Computed values

Al(OH)2(H2O)-AsH2 cluster model of AlAs at the fourth transition state of its aqueous Al-As bond cleavage by H3PO4, 3 further explicit waters, etchant at 1 mol/L, a path on which the metal first binds the new group; at this point: Al-As breaks
functional: B3LYP-D4/C-PCM
Al-As distance (bond to the leaving group): 3.406 Å
magnitude of the imaginary frequency: 48 cm-1